Computed values

Formula	Symmetry	System	Functional	Remark	Result
H-covered Ru(0001) (θ = 1 ML, fcc sites)	-	intact adsorbed benzotriazole, coverage 0.99 × 10¹⁴ cm⁻²	r2SCAN on r2SCAN+rVV10 geometries	-	work function after adsorption 4.82 eV
atomic F adsorbed on Ru/Si-terminated CsCl-type RuSi(110) precovered with 12.3 F per nm²	-	0.97 nm² cell	rev-vdW-DF2	this method missed its lab check on clean surfaces; the surface itself rearranges; the layer rearranges into a lower form than its reference; the layer has a lower arrangement that the search missed; may include a further rebuilding of the surface	ΔE_ads (negative for stable adsorption) -4.24 eV
monoclinic As2Se3	No. 12	interstitial Al	DD-RSH-CAM + a hydrogenic model with r2SCAN's band mass	a lower state may be missing; this method missed its lab check	(1+/0) CTL above the VBM 0.94 eV; (1+/0) CTL below the CBM 0.00 eV
gaseous SnCl2I	-	name: dichloroiodotin	binary-encounter-Bethe (BEB) theory on G0W0 levels//ωB97X-D3(BJ)	not checked against measurements	electron-impact ionisation rate coefficient for Maxwellian electrons at kT = 2 eV 5.6e-16 m³/s; electron-impact ionisation rate coefficient for Maxwellian electrons at kT = 3 eV 4.5e-15 m³/s; electron-impact ionisation rate coefficient for Maxwellian electrons at kT = 5 eV 2.8e-14 m³/s; electron-impact ionisation rate coefficient for Maxwellian electrons at kT = 10 eV 1.3e-13 m³/s
4H-SiC	P63mc	Ti on Si's site next to interstitial F, 4H polytype, charge 0, spin 1/2, on the quasi-cubic site of Si, about Cs symmetry, nucleus: C with 4 Si at 1.91 to 1.99 Å and 1 Ti at 2.20 Å, 2.2 Å from the atom with the most spin	hybrid DFT (HSE06)	this charge is never the stable one	isotropic HFCC for ¹³C -7.69 MHz; anisotropic ¹³C HFC A_aniso (A∥ = A_iso + 2A_aniso) 4.46 MHz; site spin magnetisation (Voronoi-cell integration) 0.056 electrons; s-orbital spin population in the atom's PAW sphere -0.001 electrons; p-orbital spin population in the atom's PAW sphere 0.014 electrons
Nb4N3	I4/mmm	In on N's site, the lowest of the inequivalent sites, rich limits set by the pure elements or spontaneous vacancies, ignoring other compounds	DFT (r2SCAN)	not checked against measurements	defect formation energy of dissolved In, Nb-rich chemical potentials, bulk In reference 7.47 eV; defect formation energy of dissolved In, N-rich chemical potentials, bulk In reference 9.64 eV
surface reaction P(CH3)3* → P(CH3)2* + CH3* on θ-phase CuAl2(101) (Al/Cu termination)	-	-	harmonic transition-state theory on rev-vdW-DF2	this method missed its lab check on barriers	base-10 logarithm of the forward reaction rate constant in s⁻¹ at 200 °C -6.0; base-10 logarithm of the forward reaction rate constant in s⁻¹ at 300 °C -2.7; base-10 logarithm of the forward reaction rate constant in s⁻¹ at 400 °C -0.4; log10 of the site-normalized backward rate constant in s⁻¹ at unit coverages, 300 °C -4.5; base-10 logarithm of the reactive sticking coefficient at 300 °C -9.1
the reaction HCOOH* → HCO* + OH* on Mo(321) precovered with 6.3 Br per nm²	-	1.11 nm² cell	optB88-vdW//rev-vdW-DF2	not checked against measurements	energy of reaction with all species adsorbed separately -1.57 eV
Al(C2H5)3 adsorbed on Al/Ni-terminated NiAl(110) precovered with 0.6 iPr-amd per nm²	-	1.64 nm² cell, iPr-amd: N,N'-diisopropylacetamidinate	r2SCAN+rVV10//rev-vdW-DF2	the same calculation in rev-vdW-DF2 missed its lab check on clean surfaces	ΔE_ads (negative for stable adsorption) -1.47 eV
gallium zinc oxide (amorphous, 1 Ga per 5 Zn)	-	Ga atom (bonded to 4 O; 3.85 Å from the defect) at interstitial H (charge +1; as a hydroxyl; nearest metals Zn at 2.4 Å, Zn at 2.4 Å, Zn at 2.5 Å, Zn at 2.5 Å and Zn at 2.7 Å)	LAK on r2SCAN geometries	such values missed their lab check; a learned potential made the glass; the sign means little, as η is near 1	⁷¹Ga quadrupole coupling C_Q (eQV_zz/h) -12.3 MHz
K-doped antipolar orthorhombic Pbca HfO2 with 6.25% K on the cation sites and 4.69% charge-compensating O vacancies on the O sites	-	relaxed lattice parameters and positions (zero stress), one Hf30K2O61 SQS, no configurational averaging	r2SCAN+rVV10	-	cell volume per cation 33.34 Å^3
OH-terminated α-cristobalite SiO2(101) bearing 4.9 single Si–OH groups per square nanometer	-	surface O atom (bonded to H and Si, and to Zr of the adsorbate; 0.1 Å above the adsorbate-free surface's top heavy atom) beside the adsorbed product of the step O-Zr(NMe2)3* + H → O-Zr(NMe2)2(NMeCH2)* + H2 (earlier: Zr(NMe2)4 binds at O-H and loses NMe2 as HNMe2), coverage 0.61 × 10¹⁴ cm⁻²	r2SCAN+rVV10	the product may have lower forms	internuclear distance of the oxygen-hydrogen bond 0.97 Å; internuclear distance of the oxygen-silicon bond 1.65 Å; oxygen–zirconium bond distance to the adsorbate 2.53 Å